{"formula": "ZrO2 in the monoclinic P21/c phase", "case": "in-plane lattice fixed to the polar phase's (001) plane at +1% biaxial strain, most stable orientation of this phase", "xc": "r2SCAN+rVV10", "mean Bader charge of Zr [e]": 2.68, "mean Bader charge of O [e]": -1.34}